Calculated properties

| formula | space group | case | theory | remark | formation energy E_f [eV] |
|---|---|---|---|---|---|
| Ga4SeS3 | P3m1 | neutral Se vacancy, in-plane strain: -2.4% biaxial, plane: (0001), cell size: 32 atoms, μi = μi(pure element) | SCAN | doubtful: it includes the strain energy of another functional's geometry | 2.2 |
| InGa2AlO6 | Cm | neutral O vacancy (next to 1 Ga), 30-atom supercell, referenced to the pure elements | DFT-PBEsol | doubtful: it includes the strain energy of another functional's geometry | 3.9 |
| spinel Zn2SnO4 | Fd-3m | neutral Zn antisite on the Sn site, 28-atom supercell, referenced to the pure elements | DFT-PBE | doubtful | 3.1 |
| TaMo3Se8 | P-6m2 | neutral Se vacancy (site 3 of 4), 36-atom cell, from the pure elements | PET-OMat-S (machine-learned potential) | doubtful: it includes the strain energy of another functional's geometry | 2.8 |
| TaNbN2 | Imm2 | neutral N self-interstitial, 32-atom supercell, referenced to the pure elements | DFT-PBE | - | 4.2 |
| lautite (CuAsS) | Pnma | neutral S vacancy, 24-atom supercell, referenced to the pure elements | DFT-PBE | - | 1.7 |
| VNbCN | P3m1 | neutral H interstitial, in-plane strain: -1.5% biaxial, plane: (0001), cell size: 36 atoms, μi = μi(pure element) | DFT-PBEsol | - | 1.1 |
| Ag6ZnSn | Pmm2 | neutral Sn vacancy, 32-atom supercell, referenced to the pure elements | PET-MAD-S 1.6 (machine-learned potential) | - | 1.0 |
| GeSb2Se2Te2 | R3m | neutral Te vacancy (next to 6 Sb), 28-atom supercell, referenced to the pure elements | PBE+D2 | doubtful: it includes the strain energy of another functional's geometry | 1.7 |
| KAgGeF6 | F-43m | neutral K vacancy, 36-atom supercell, referenced to the pure elements | DFT-PBE | - | 5.0 |
| alpha-SnO | P4/nmm | neutral Sn vacancy, O-rich chemical potentials, 32 atoms per supercell, biaxial ε∥ = -0.75% in (001) | rVV10 | doubtful: it includes the strain energy of another functional's geometry | -0.7 |
| AlAs | Cmc21 | neutral As vacancy, Al-rich chemical potentials, 32 atoms per supercell, biaxial ε∥ = -1% in (10-10) | DFT-PBE | doubtful: it includes the strain energy of another functional's geometry | 2.7 |